When the initial uptake of tetrakis(dimethylamido)hafnium with no inhibitor on bare W(110) versus amorphous HfO2 with 6.7 F per nm² (precursor at 10 Pa) is calculated with transition-state theory on rev-vdW-DF2//r2SCAN+rVV10 (no better than guessing on published processes) (remark: this method missed its lab check on sticking probabilities; first steps on ideal surfaces, not a film's selectivity; one patch of a glass that a learned potential made; the slab has a lower form; this approach missed its lab check on selectivity; uptake on W(110) may be too high; uptake on fluorinated HfO2 may be too high), the log10 uptake-rate selectivity of W(110) over fluorinated HfO2 at 150 °C is 0.0 and the log10 uptake-rate selectivity of W(110) over fluorinated HfO2 at 250 °C is 0.2.